crystal	case	method	remark	net Bader charge of the hafnium atom in the ground state [e]	net Bader charge of the core-ionized hafnium atom, core-hole charge included [e]	difference between the highest and lowest initial-state Hf 4f7/2 shifts of like atoms [eV]
clean m-HfO₂(-111)	surface Hf atom (bonded to 6 O, and to F of the adsorbate; 0.9 Å below the adsorbate-free surface's top heavy atom; one of 3 alike) beside reacted SF4 (split into F3S (on Hf and O) and F (on Hf)), surface coverage 0.76 nm⁻²	r²SCAN on r²SCAN+rVV10 geometries	other products may be lower	2.63	2.78	0.33